Simulation summary

Crystal & Space group & System & Functional & Remark & Result & expt. \\
\hline
LiAgTa2O6 & R3 & under biaxial strain of -1% in the (0001) plane & DFT (PBEsol) & - & energy relative to the unstrained cell 1.860 meV/atom; mean in-plane stress, positive in tension -2.328 GPa & - \\
CdZnSn2Sb4 & Fmm2 & - & DFT-LDA & doubtful: it includes the strain energy of another functional's geometry & energy relative to the I-4 order 3.334 meV/atom & - \\
TiSe2 & - & isolated sheet, both in-plane lattice constants changed by +3% & r2SCAN meta-GGA & - & ionization potential 5.60 eV & - \\
Be2RuPt & P4/mmm & [100]–[001] shear strain: +1.2% & DFT (PBEsol) & - & mean distance to the nearest neighbour 2.389 Å; shortest distance from Be to its first shell of neighbours 2.375 Å; longest distance from Be to its first shell of neighbours 2.907 Å & - \\
BeZnSe2 & I-42d & - & DFT (PBE) & - & computed smallest direct gap 2.409 eV & - \\
Tl2SnSe3 & P-1 & - & DFT-LDA & - & computed smallest direct gap 0.696 eV & Tl2SnSe3 (Pnma): band gap 1.3 eV \\
GaAl2As3 & I-4m2 & +2% biaxial strain in the (001) plane & DFT (PBE) & without LO-TO splitting & highest zone-center phonon frequency 361 cm⁻¹ & - \\
Bi2AlFeO6 & R3 & - & SevenNet-l3i5 (machine-learned potential) & - & volume 12.1 Å³ per atom & - \\